1. intermetallic Hf2TiV6Mn3 in Immm: r2SCAN+rVV10 density of states within about 0.4 eV of the Fermi energy 0.968 states/eV per atom, formation energy referenced to the Immm phases of TiV2Mn and HfV2Mn 4.086 meV/atom
2. intermetallic PtSn2 in I4/mcm: r2SCAN meta-GGA ρλ along the c-axis 16.22 10⁻¹⁶ Ω m²